First-principles data

S-for-Al substitution at the Σ5 (310)[001] symmetric tilt grain boundary in IrAl of CsCl type, Al-site substitution at the site of greatest compression, GB area per solute 0.85 nm² by r2SCAN (remark: not checked against measurements) → segregation energy E_seg (zero: solute substituting in bulk IrAl, negative: bound) -0.72 eV